Calculations on vanadium incorporated on the B sublattice in cubic boron monoarsenide (net spin moment: 2 μB for charge 0, 3 μB for charge -1, metastable defect configuration for charge -1) with HSE06 (remark: such barriers missed their lab check, and real ones can be far lower) yield a classical capture barrier from the configuration-coordinate curves (electron capture at charge 0) of 0.00 eV, a Marcus capture barrier (electron capture at charge 0) of 0.00 eV and a Marcus capture barrier (hole capture at charge -1) of 2.05 eV. With HSE06, we obtain for a pair made of a N vacancy and Mg incorporated on the B sublattice in h-boron nitride (at the measured lattice, charge -1, spin 1/2, about Cs symmetry, nucleus: N with 3 B at 1.44 to 1.45 Å, 3.48 Å from the atom with the most spin, mean of 2 alike) a principal ¹⁴N hyperfine value (smallest in size) of 2.11 MHz, a principal ¹⁴N hyperfine value (middle in size) of 2.15 MHz, a principal ¹⁴N hyperfine value (largest in size) of 3.89 MHz and a core-polarization part of the isotropic ¹⁴N hyperfine coupling of -0.45 MHz. With HSE06-D3(BJ)//r2SCAN+rVV10, we obtain for the reaction O-H* + SiH(NMe2)3 → O-SiH(NMe2)2* + HNMe2 (first ligand exchange) on hydroxylated α-Al2O3(0001), with 15.3 bridging OH per nm² (1.37 nm² cell) (remark: not checked against measurements) a reaction energy (from the separated reactants to the separated products, at the best site found) of -1.16 eV. Calculations on a pair made of Ti incorporated on the Hf sublattice and Si incorporated on the Hf sublattice in HfO₂ (hafnium(IV) oxide) in No. 29 (charge +1, spin 1/2, about C1 symmetry, nucleus: Hf with 7 O at 2.00 to 2.58 Å, 2.58 Å from the atom with the most spin) with HSE06 (remark: a lower, rearranged state exists; the electron may be partly the host's own; the isotropic part lacks core polarization) yield an isotropic ¹⁷⁷Hf hyperfine coupling a of -6.32 MHz and an axial ¹⁷⁷Hf hyperfine coupling b (A∥ = a + 2b) of 0.31 MHz. With RPBE//rev-vdW-DF2, we obtain for the CH₃CH(CH₂)NCHCH–NiSi(010) adsorption system (nickel/silicon surface termination, Miller indices in the b < a < c setting) (remark: the same calculation in rev-vdW-DF2 missed its lab check) a formation energy (against CH4(g), NH3(g) and H2(g)) of 5.21 eV. With r2SCAN+rVV10, we obtain for the reaction Si-O + HCl → Si-Cl + H-O of one molecule with one Si-O bond in Zn₂SiO₄ in the amorphous state (at one 1.63 Å bond between the attacked Si (bonded to 4 O) and the leaving O (bonded to 1 Si and 2 Zn, at 98° and 110° to the bond), selected for its low transition state) (remark: this method missed its lab check on reaction energies; a learned potential made the glass; other bonds change too; the search is unsure in glasses with a metal; the molecule splits at another bond first) a reaction energy (from the free gas and the empty glass, negative if favourable) of 1.39 eV. With TASK, we obtain for the oxygen vacancy with added NH near the interface of amorphous Al₂O₃ on β-Ga₂O₃(-201) (1.1 Å deep in a-Al₂O₃, measured from interface 1) (remark: one site in one model; one charge is only metastable; the glass itself may hold the carrier; the passivant doesn't stay bonded at the defect; includes a wider rearrangement of the stack; its depth differs with its charge; the same calculation in HSE06 missed its lab check) a transition level above valence band of β-Ga2O3 (+6/+5) of -0.15 eV and a transition level above valence band of β-Ga2O3 (+5/+4) of -0.10 eV. With HSE06 on r2SCAN+rVV10 geometries, we obtain for polar orthorhombic (Pca21) ZrO2 with La on 3.12% of the cation sites, Sc on 3.12% of the cation sites and compensating vacancies on 1.56% of the O sites (stress-free, one quasi-random Zr30LaScO63 cell, lowest unconstrained path found for polarization reversal in 32 formula units) (remark: not checked against measurements) a switching barrier of 26.8 meV per formula unit. With TASK on r2SCAN geometries, we obtain for InAs (F-43m) with Ca on 6.25% of the In sites (1.1×10²¹ cm⁻³) (periodic array of neutral dopants, at the undoped r2SCAN+rVV10 lattice, no spin-orbit coupling) (remark: not checked against measurements) a shift on doping of the lowest level into which the conduction band edge splits of -2.246 eV, a spectral weight of the lowest level into which the conduction band edge splits of 9 %, a shift on doping of the second-lowest level into which the conduction band edge splits of 0.288 eV and a spectral weight of the second-lowest level into which the conduction band edge splits of 85 %. Calculations on a single Zn adatom at a B step (with a triangular microfacet) of Ru(0001) with transition-state theory on RPBE with PBEsol's prefactor (remark: the same calculation in r2SCAN+rVV10 missed its lab check on barriers) yield a rate per path of descending the step by a hop (25 °C) of 9.9e+06 s⁻¹, a rate per path of descending the step by a hop (100 °C) of 1.2e+08 s⁻¹, a rate per path of descending the step by a hop (250 °C) of 2.1e+09 s⁻¹ and a rate per path of descending the step by a hop (400 °C) of 1e+10 s⁻¹. With optB88-vdW//rev-vdW-DF2, we obtain for the reaction cyclo[CCH(O)CHCHCH]* → cyclo[C(O)CCHCHCH]* + H* on Cu(111) (remark: the same calculation in rev-vdW-DF2 missed its lab check) an activation barrier from the adsorbed reactant of 0.53 eV. With PBEsol on HSE06 geometries, we obtain for an N vacancy (charge +1; 1.6 Å into the Al0.25Ga0.75N from the interface at the N face (000-1) of GaN; nearest its centre are Ga at 2.0 Å, Ga at 2.0 Å and Ga at 2.0 Å) in a stack of coherently strained Al₀.₂₅Ga₀.₇₅N on GaN(0001) (remark: atoms' shifts narrowly missed their lab check; one small model of the interface; the alloy is an ordered stand-in) an initial-state N 1s binding-energy shift caused by the defect (one atom 3.3 Å from the defect's centre) of 0.44 eV.